crystal & symmetry & case & theory & γ$_{avg}$ [J/m2] & directionally averaged mean tensile surface stress f [N/m] \\
\hline
FeTa$_4$W$_3$ & Pmmm & (010) surface, terminated by Ta$_2$W$_2$ over Ta$_2$WFe and, on the other side, terminated by Ta$_2$WFe over Ta$_2$W$_2$ & r²SCAN & 2.98 & 3.6 \\
Ba$_3$Lu$_2$O$_7$ & I4/mmm & (101) surface, terminated by Ba over O and, on the other side, terminated by O over Ba & r²SCAN & 0.86 & 0.0 \\